First-principles data

Calculations on Al-site Pb (site 2 of 3) in Al$_{3}$P$_{2}$As (Cmc2$_{1}$) (sublattice concentration 1/36) with HSE06 yield a computed widest gap near the Fermi level of 1.610 eV and a computed gap between filled and empty levels of 0.000 eV.

With PBEsol, we obtain for a (11$\bar{2}$0)-oriented film of In$_{2}$CoNiSb$_{2}$ (around 9 Å thick, {110} surface in the parent cubic setting, substitutional Ag on the outermost Co sites) a mean distance to the nearest neighbour of 2.611 Å, a height between the outermost atoms of 7.095 Å and a distance from a replaced site to the nearest atom of the rest of the film of 2.820 Å.

With DD-r²SCANH, we obtain for Cl-site Se in Rb$_{2}$LiLuCl$_{6}$ (Fm$\bar{3}$m) (doped with 8.33% selenium) a net spin moment of the cell of 1 μB and a largest spin moment on one atom of 0.529 μB.

Calculations on Ir substituting for Co in LiCoC4O4 (P-43m) (1 in 4) with HSE06 yield a lattice constant a of 5.622 Å, a mean distance from the doped site to its 4 nearest neighbours of 1.886 Å and a change in volume per atom of 2.477 %.

With HSE06, we obtain for RaCd$_{2}$P$_{2}$(11$\bar{2}$0) surface (P$\bar{3}$m1) (8.8-Å-thick slab) a surface energy of 0.57 J/m².

Calculations on Sc$_{4}$HfAl$_{2}$(10$\bar{1}$1) surface (R$\bar{3}$m) (4.1-Å-thick slab) with PBEsol yield a density of states within about 0.2 eV of the Fermi level of 1.843 states/eV per atom.

With HSE06, we obtain for ordered CsAu$_{2}$As$_{0.5}$P$_{0.5}$ (Amm2) a density of 7.189 g/cm³, a mean distance to the nearest neighbour of 2.719 Å, a lattice constant a of 7.708 Å, a lattice constant b of 4.677 Å, a lattice constant c of 14.86 Å and a mean distance from P to its 4 nearest neighbours of 2.372 Å.

With WC, we obtain for Mg$_{6}$In$_{2}$Ga (P$\bar{6}$2m) (remark: doubtful) a density of states within about 0.4 eV of the Fermi level of 0.314 states/eV per atom.

Calculations on FeCoNi$_{2}$(10$\bar{1}$0) surface (P$\bar{3}$m1) (4.3-Å-thick slab) with HISS (remark: doubtful) yield a work function of 4.47 eV.

Calculations on Al$_{3}$PAs$_{2}$ (C2/m) with PBEsol yield a computed band gap of 0.00 eV.

With BEEF-vdW, we obtain for Ba$_{4}$SO$_{3}$ (P$\bar{4}$3m) a transverse speed of sound in a polycrystal of 1.153 km/s and an elastic Debye temperature of 125.0 K.

With r²SCAN+SOC, we obtain for Zn-site Li in SrAu$_{3}$Zn$_{2}$ (P6/mmm) (doped with 8.33% lithium) a density of states within about 0.4 eV of the Fermi level of 0.382 states/eV per atom.

Calculations on As substituting for Si in Lu5Si3 (P63/mcm) (16.7% As) with r²SCAN yield a lattice constant a of 8.191 Å, a lattice constant c of 6.099 Å, a mean distance from the doped site to its 11 nearest neighbours of 3.109 Å and a change in volume per atom of -0.419 %.

Calculations on a (110)-oriented film of Zr$_{2}$FeIn (≈9-Å-thick layer, indices in the ordered crystal's lattice basis) with BEEF-vdW yield a net magnetic moment of 0.07 μB per atom.

With r²SCAN, we obtain for C substituting for N (next to 3 Ga and 1 In) in In4Ga3AlN8 (Cmm2) (1 in 16) a lattice constant a of 6.716 Å, a lattice constant b of 6.674 Å, a lattice constant c of 9.503 Å, a mean distance from the doped site to its 4 nearest neighbours of 2.041 Å and a change in volume per atom of 0.707 %.

Calculations on La$_{4}$PtPd$_{3}$ (Pmm2) with PET-MAD-S 1.6 (machine-learned potential) yield a formation energy of -0.97 eV per atom.

With r²SCAN, we obtain for Ni$_{5}$Ga$_{2}$Sb(1 0 0) surface (I4/mmm) (7.5-Å-thick slab) a mean distance to the nearest neighbour of 2.425 Å, a distance between the film's outermost nuclei of 6.080 Å and a shortest distance between two atoms of 2.338 Å.

With r²SCAN, we obtain for CaAu2GaGe (P4/nmm) a formation energy of -0.54 eV per atom.

With PET-OMat-S (machine-learned potential), we obtain for CoPd$_{5}$ (Cmmm) a bulk modulus of 155 GPa.

Calculations on trimanganese silicide (Mn$_{3}$Si) (Fm$\bar{3}$m) with PBEsol (remark: doubtful) yield a lattice constant a of 5.566 Å. Measurements on Mn3Si (Fm-3m) find a = 5.726 Å (DO3, powder, X-ray diffraction).

With PBEsol, we obtain for a neutral C-site vacancy (next to 6 Ti) in Ti$_{7}$TaC$_{4}$ (R3m) (24-site supercell, all Δμ = 0 relative to the elemental phases) a formation energy of 2.98 eV.

Calculations on Ge$_{9}$C (Imm2) with PET-MAD-S 1.6 (machine-learned potential) yield a shear modulus (Hill average) of 49.39 GPa, a Young's modulus (Hill average) of 121.4 GPa, a Poisson's ratio (Hill average) of 0.230, a Vickers hardness (empirical estimate) of 7.457 GPa, a longitudinal speed of sound in a polycrystal of 5.083 km/s and a transverse speed of sound in a polycrystal of 3.012 km/s.

Calculations on CoCuAl$_{2}$(1 1 0) surface (Fm$\bar{3}$m) (6.1-Å-thick slab) with PBEsol+DMFT yield a computed band gap of 0.00 eV.

Calculations on CaIn$_{3}$Bi$_{2}$(0 0 1) surface (C2/c) (17.9-Å-thick slab) with HSE12 (remark: doubtful: the cells may differ in a second way, such as a distortion that only some of them made, so their differences needn't come from the stated change) yield a density of states within about 0.2 eV of the Fermi level of 0.341 states/eV per atom.